crystal	symmetry	case	method	theoretical VBM–CBM gap [eV]
Ba2MgS2Br2	I4/mmm	(001) in-plane biaxial strain of +1.2%	DFT (LDA)	2.42
Sb2B2P3As	P3m1	-	hybrid DFT (HSE06)	0.00